Crystal  Space group  System  Theory  Result
W4S7Se  Pm  ε = +1% along [010], all other strain components zero  PBE0@PBE  calculated minimum direct energy gap 2.610 eV
CdZnS2  P3m1  biaxial ε_∥ = -3%, (0001) plane  GGA-PBE  average volume per atom 22.1 A^3/atom